Ta2NS (space group Amm2), -1.2% [010] uniaxial strain by PET-OMAD-S (machine-learned potential) => cell volume per atom 13.7 A^3/atom
ordered W0.5Mo0.5N (space group Pmm2), ε_biax = +3% in the (010) plane by PBEsol => density of states at the Fermi level 0.566 states/eV per atom, average vF 4.946 10⁵ m/s
NaI (space group Cmmm) by PBE+D3(BJ) => relative energy (rocksalt phase = 0) 134.8 meV per atom
ScIrSi3 (space group I4mm), same cell size and shape as LaIrSi3 by LDA => density of states N(E) averaged over approximately EF ± 0.2 eV 0.317 states/eV per atom